compound, case, functional, remark, Ag 3d core-level shift with respect to Ag_Ga in the -2 charge state [eV], initial-state contribution to the Ag 3d core-level shift relative to substitutional Ag on the Ga site in charge state -2 [eV], core-hole screening contribution to the Ag 3d binding-energy shift with respect to substitutional Ag_Ga with charge -2 [eV]
α-GaN, "interstitial silver, charge +1, atom: Ag with 5 N at 2.06 to 2.55 Å and 5 Ga at 2.29 to 2.57 Å, part of the defect", r²SCAN ΔSCF, "such values missed their lab check, which had only other elements", 3.43, 3.43, 0.00